Computed values

monoclinic FeTa2S6 [Cm] / r²SCAN / bulk modulus B_0: 37 GPa
orthorhombic Ba10Cu5O17 [Immm] / r²SCAN / bulk modulus B_0: 92 GPa